{"compound": "α-aluminum(III) oxide", "space_group": "R-3c", "system": "W interstitial, net spin 1 μB at charge +3 and 2 μB at charge +2, in a metastable form at charge +3", "method": "r2SCAN", "remark": "one charge is never the lowest (negative U); the same atoms are lower as another defect; such barriers missed their lab check, and real ones can be far lower", "Marcus capture barrier (hole capture at charge +2) [eV]": 0.36}
{"compound": "amorphous In-Ga oxide (In:Ga = 1:5)", "system": "O atom (bonded to 3 Ga; 3.62 Å from the defect) at an O vacancy holding two H (charge +2; as one H on metal and a hydroxyl; the missing O was bonded to 1 In and 2 Ga; nearest metals Ga at 1.8 Å, Ga at 1.9 Å, In at 2.5 Å, Ga at 3.2 Å and Ga at 3.6 Å)", "method": "r2SCAN", "remark": "such values missed their lab check; a learned potential made the glass", "quadrupole coupling C_Q of ¹⁷O [MHz]": 6.14, "field-gradient asymmetry η": 0.24}
{"compound": "amorphous oxide with a metal composition of In:Ga:Zn = 5:1:6", "system": "O atom (bonded to 1 Ga and 3 Zn; to 1 Ga and 2 Zn without the defect; 3.16 Å from the defect) at interstitial H (charge -1; as H on metal; nearest metals Zn at 1.6 Å, In at 2.6 Å, Zn at 2.7 Å, Ga at 3.1 Å and Zn at 3.1 Å)", "method": "r2SCAN", "remark": "not checked against measurements; a learned potential made the glass; usually not the lowest form at this charge; includes a lasting rearrangement of the glass; without the cell's charged background, about 0.2 eV higher per unit of positive charge; with the core hole its sign may differ", "initial-state O 1s binding-energy shift (relative to its element's mean in the defect-free film) [eV]": 0.25, "initial-state O 1s binding-energy shift (relative to the same atom without the defect) [eV]": 0.43}
{"compound": "zinc-blende SiGe", "space_group": "F-43m", "system": "interstitial vanadium (V, which isn't a vacancy), an ordered alloy, in the lowest form on its migration path", "method": "PBEsol", "remark": "not checked against measurements", "relaxation volume (charge 0) [Å³]": 1.8}
{"compound": "amorphous Ga-Zn oxide (Ga:Zn = 1:1)", "system": "Ga atom (bonded to 4 O; to 5 O without the defect; 2.16 Å from the defect) at an O vacancy (charge 0; the missing O was bonded to 1 Ga and 3 Zn; nearest metals Zn at 1.6 Å, Zn at 1.6 Å, Zn at 1.9 Å, Ga at 2.2 Å and Ga at 3.2 Å)", "method": "LAK on r²SCAN geometries", "remark": "such values missed their lab check; a learned potential made the glass", "quadrupole coupling C_Q of ⁷¹Ga [MHz]": 23.6}
{"compound": "Ru(0001), with a quarter layer of O in hcp hollows (2×2)", "system": "N atom (in C4H11NSi; bonded to 2 C and Si, and to Ru of the surface) of reacted SiH3(NEt2) (split into C4H11NSi (on O and Ru) and 2 × H (on Ru)), coverage 0.99 per nm²", "method": "PBEsol ΔSCF on r²SCAN+rVV10 geometries", "remark": "its lab check passed, but had no case like this; other products may be lower", "core-level N 1s binding energy (from the Fermi level, calibrated to one measured line) [eV]": 398.72}
{"compound": "anatase-type TiO₂ containing 1 interstitial Li and 1 Ti-site Y for every 16 formula units", "system": "lowest arrangement found, stress-free", "method": "LDA", "remark": "the same calculation in r2SCAN+rVV10 missed its lab check; the rutile cell can't hold a distortion that may lower it; these methods wrongly put other TiO2 phases below rutile", "energy relative to the rutile phase [meV per formula unit]": -42.9}
{"compound": "Al(Me-amd)I2* on Al-terminated Ni₂Al₃(10-11)", "system": "Me-amd: N,N'-dimethylacetamidinate", "method": "optB88-vdW//rev-vdW-DF2", "remark": "the same calculation in rev-vdW-DF2 missed its lab check on binding energies; an adsorbate has partly split; some starts fell apart, so it may be short-lived", "harmonic free energy of adsorption at 10 Pa (200 °C) [eV]": -1.19, "harmonic free energy of adsorption at 10 Pa (300 °C) [eV]": -0.83, "harmonic free energy of adsorption at 10 Pa (400 °C) [eV]": -0.48}
{"compound": "Si(111), with one H on each top Si atom, after 7.8 exchanges per nm² of H for F", "system": "one impact of a neutral 25 eV Ar atom, incident along the normal, on a line that passes 1.72 Å from F 1.6 Å above the top and 1.72 Å from Si at the top, slab at 0 K, depths below the host's highest atom, negative above it", "method": "r²SCAN molecular dynamics", "remark": "one trajectory, not a mean", "distance from the projectile to its nearest atom (at 1.2 fs) [Å]": 3.22, "distance from the projectile to its nearest atom (at 7.1 fs) [Å]": 2.69, "distance from the projectile to its nearest atom (at 13 fs) [Å]": 2.25, "distance from the projectile to its nearest atom (at 19.1 fs) [Å]": 1.98, "distance from the projectile to its nearest atom (at 25.5 fs) [Å]": 2.06, "distance from the projectile to its nearest atom (at 32.4 fs) [Å]": 1.93}
{"compound": "net reaction ZrBr₄(g) + 2SiHCl₃(g) + 4H₂(g) = ZrSi₂(s) + 4HBr(g) + 6HCl(g)", "method": "r²SCAN+rVV10//rev-vdW-DF2", "remark": "this method missed its lab check, putting depositions too far uphill", "electronic reaction energy [eV]": 8.56, "reaction free energy with each gas at 1 bar (200 °C) [eV]": 6.53, "reaction free energy with each gas at 1 bar (300 °C) [eV]": 6.12, "reaction free energy with each gas at 1 bar (400 °C) [eV]": 5.72}
{"compound": "rhombohedral barium metatitanate", "system": "substitutional Bi on the Ti site", "method": "r2SCAN", "distance from the Bi atom to its nearest neighbour, O (charge +1) [Å]": 2.06, "displacement of the Bi atom from the lattice site (charge +1) [Å]": 0.12, "distance from the Bi atom to its nearest neighbour, O (charge -1) [Å]": 2.23, "displacement of the Bi atom from the lattice site (charge -1) [Å]": 0.11}
{"compound": "amorphous In-Zn oxide (In:Zn = 2:1)", "system": "Zn atom (bonded to 4 O at 1.93 to 2.01 Å), defect-free, quenched sample 5", "method": "HSE06 on r²SCAN geometries", "remark": "such values missed their lab check; a learned potential made the glass; the sign means little, as η is near 1", "quadrupole coupling C_Q of ⁶⁷Zn [MHz]": -14.4}
{"compound": "gaseous SnMe2(OH)", "system": "name: hydroxodimethyltin", "method": "G0W0@ωB97X-D3(BJ)//ωB97X-D3(BJ)", "remark": "not checked against measurements", "binding energy of occupied level 1 (counted from the highest, with levels of like energy grouped) [eV]": 7.8, "binding energy of occupied level 2 (counted from the highest, with levels of like energy grouped) [eV]": 10.0, "binding energy of occupied level 3 (counted from the highest, with levels of like energy grouped) [eV]": 10.5, "binding energy of occupied level 4 (counted from the highest, with levels of like energy grouped) [eV]": 11.0, "binding energy of occupied level 5 (counted from the highest, with levels of like energy grouped) [eV]": 11.3, "binding energy of occupied level 6 (counted from the highest, with levels of like energy grouped) [eV]": 11.6}
{"compound": "metal–ferroelectric–metal stack (P4mm KNbO₃ (001) film, TiN (001) electrodes, short-circuited)", "system": "17 cation planes thick, ending in KO, rock-salt TiN strained to fit the film, started as one domain, polarity named as it started, planes counted from the interface that the polarization points away from", "method": "r²SCAN+rVV10", "remark": "not checked against measurements; the electrode is strained by up to 6.0%; the film split into two opposed domains, so its polarization and field are only means", "mean cation Bader charge in cation plane 7 [e]": 0.83, "mean cation Bader charge in cation plane 8 [e]": 2.82, "mean cation Bader charge in cation plane 9 [e]": 0.83, "mean cation Bader charge in cation plane 10 [e]": 2.80, "mean cation Bader charge in cation plane 11 [e]": 0.83, "mean cation Bader charge in cation plane 12 [e]": 2.81}
{"compound": "amorphous gallium zinc oxide with an atomic Ga:Zn ratio of 5:1", "system": "O atom (bonded to 3 Ga; 3.50 Å from the defect) at interstitial H (charge +1; as a hydroxyl; nearest metals Ga at 2.4 Å, Zn at 2.6 Å, Ga at 2.6 Å, Zn at 3.1 Å and Ga at 3.1 Å)", "method": "r2SCAN", "remark": "such values missed their lab check; a learned potential made the glass; includes a lasting rearrangement of the glass", "quadrupole coupling C_Q of ¹⁷O [MHz]": 5.80, "field-gradient asymmetry η": 0.14}
{"compound": "gas-phase ligand exchange Rh(MeCp)(chd) + Al(CH3)3 → Rh(CH3)(chd) + Al(MeCp)(CH3)2", "system": "chd: 1,3-cyclohexadiene", "method": "transition-state theory with Eckart tunneling on ωB97M-V//ωB97X-D3(BJ)", "remark": "not checked against measurements; in ωB97M-V at 300 °C it's limited by the products' separation, so only an upper bound", "log10 of the reaction probability per collision (100 °C, high-pressure limit)": -24.8, "log10 of the reaction probability per collision (200 °C, high-pressure limit)": -19.3, "log10 of the reaction probability per collision (300 °C, high-pressure limit)": -15.7, "log10 of the reaction probability per collision (400 °C, high-pressure limit)": -13.2}
{"compound": "SiO2 on the polar faces of 4H-SiC", "system": "C dangling bond (backed by three Si) with added NH2 (charge +1; spin moment 1 μB; 0.6 Å into the amorphous SiO2 from the interface at the C face (000-1) of 4H-SiC; nearest its centre are N at 0.1 Å, H at 1.0 Å and H at 1.1 Å) in a stack", "method": "PBEsol on HSE06 geometries", "remark": "atoms' shifts narrowly missed their lab check; one small model of the interface", "initial-state O 1s binding-energy shift caused by the defect (one atom 3.3 Å from the defect's centre) [eV]": 0.64, "initial-state Si 2p binding-energy shift caused by the defect (one atom 3.3 Å from the defect's centre) [eV]": 0.61, "initial-state O 1s binding-energy shift caused by the defect (one atom 3.4 Å from the defect's centre) [eV]": 0.49, "initial-state Si 2p binding-energy shift caused by the defect (one atom 3.4 Å from the defect's centre) [eV]": 0.61, "initial-state Si 2p binding-energy shift caused by the defect (one atom 3.5 Å from the defect's centre) [eV]": 0.53, "initial-state C 1s binding-energy shift caused by the defect (one atom 3.6 Å from the defect's centre) [eV]": 0.58}
{"compound": "α-cristobalite SiO2(101) with 4.9 OCH3 per nm²", "system": "etch step (*O)3Si(OCH3) + HF(g) + H2O(g) → (*O)2SiF(OCH3) + *OH + H2O(g) (HF breaking the Si-O back bond, with H2O as the proton's relay), 1.63 nm² cell", "method": "transition-state theory on HSE06-D3(BJ)//r²SCAN+rVV10 with a CCSD(T) cluster correction", "remark": "r2SCAN+rVV10 missed its lab check on barriers", "log10 of the rate constant of crossing the barrier in s⁻¹ (from the adsorbed state, 25 °C)": -14.7, "log10 of the rate constant of crossing the barrier in s⁻¹ (from the adsorbed state, 250 °C)": -3.6, "log10 of the rate constant of crossing the barrier in s⁻¹ (from the adsorbed state, 600 °C)": 2.3}
{"compound": "amorphous oxide with a metal composition of In:Ga:Zn = 3:1:2", "system": "O atom (bonded to 2 Ga and 2 Zn; 3.37 Å from the defect) at an O vacancy (charge +2; the missing O was bonded to 2 In, 1 Ga and 1 Zn; nearest metals In at 1.9 Å, Ga at 2.0 Å, In at 2.6 Å, In at 2.9 Å and Zn at 3.2 Å)", "method": "LAK on r²SCAN geometries", "remark": "such values missed their lab check; a learned potential made the glass; includes a lasting rearrangement of the glass", "quadrupole coupling C_Q of ¹⁷O [MHz]": -3.07}
{"compound": "amorphous Ga2O3", "system": "O atom (neighbours Ga at 1.79 Å (which has 4 O), Ga at 1.86 Å (5 O), Ga at 1.95 Å (5 O)), defect-free, quenched sample 8, 1 eV broadening, energy scale calibrated to ZnO's measured peak", "method": "r²SCAN with a full core hole", "remark": "not checked against measurements; a learned potential made the glass", "peak cross-section of the O K-edge absorption (1st of 3 peaks) [Mb]": 0.98, "peak cross-section of the O K-edge absorption (2nd of 3 peaks) [Mb]": 1.15, "peak cross-section of the O K-edge absorption (3rd of 3 peaks) [Mb]": 0.41}
{"compound": "monoclinic hafnium(IV) oxide", "system": "complex of substitutional S on the O site and a H interstitial, charge +3, on the O site with 3 Hf at 2.04 to 2.14 Å, atom: Hf with 6 O at 2.02 to 2.30 Å and 1 S at 2.50 Å, 2.3 Å from the defect", "method": "r2SCAN", "Bader charge of Hf (ground state) [e]": 2.56, "change in the Bader charge of Hf (from the perfect crystal) [e]": -0.09}
{"compound": "bare Co(0001) surface", "system": "ordered monolayer of the thiol C12H10S (R-SH → RS* + ½ H2, R = biphenyl-4-yl), 3.81 molecules per nm², 2 per cell", "method": "r²SCAN+rVV10 on rev-vdW-DF2 geometries", "remark": "not checked against measurements; uncertain by about 0.2 μB", "change in the ferromagnetic slab's spin moment on coating [μB per molecule]": 0.0}
{"compound": "aqueous cleavage of the Si-O bond of Si-OH at a corner of the cage Si4O6, whose other corners bear H (a cluster model of SiO2) by water", "system": "3 further explicit waters, in pure water, associative path", "method": "r²SCAN-D4/SMD//B3LYP-D4", "remark": "this method missed its lab check; in ωB97M-V/SMD it lies below a neighboring minimum, so is no barrier from that side", "Gibbs energy of the second transition state relative to the separated reactants (H transfer, 25 °C) [kJ/mol]": 27.5, "Gibbs energy of the third transition state relative to the separated reactants (H transfer, 25 °C) [kJ/mol]": 28.4}
{"compound": "O diffusion along the Σ11 (113)[1-10] symmetric tilt grain boundary in bcc Mo", "method": "PBEsol", "remark": "the same calculation in r2SCAN missed its lab check; the path in the bulk is nearly flat, and its top is unsure", "activation energy in the easiest direction minus the bulk's [eV]": 0.58, "activation energy in the easiest direction minus the bulk's, plus the segregation energy [eV]": -1.82}